1. gaseous AsMe2(OiPr), name: isopropoxydimethylarsine: ωB97M-V//ωB97X-D3(BJ) As 4p share of the orbital emptied by vertical ionization 47 %, O 2p share of the orbital emptied by vertical ionization 17 %, As 4s share of the orbital emptied by vertical ionization 13 %, C 2p share of the orbital emptied by vertical ionization 12 %, H 1s share of the orbital emptied by vertical ionization 7 %, root-mean-square radius of the orbital emptied by vertical ionization 1.8 Å